the aqueous cleavage of the Si-N bond of SiF3-NHSi(NH2)3 (a cluster model of silicon nitride) by HF with H3O⁺, 3 further explicit waters, etchant at 1 mol/L, its parts already together, associative path / ωB97M-V/SMD//B3LYP-D4 (remark: this method missed its lab check) / ΔE(IM3, adduct) relative to separated reactants: -177.8 kJ/mol / electronic energy of the fourth saddle point (hydrogen transfer) measured from the separated-reactant limit: -168.0 kJ/mol / electronic energy ΔE of the fourth reaction intermediate (adduct) referenced to infinitely separated reactants: -172.8 kJ/mol / electronic energy of the 5th TS (Si-N bond breaks) minus the sum of the electronic energies of the isolated reactants: -157.4 kJ/mol / electronic energy change from the isolated reactants to the product complex: -181.4 kJ/mol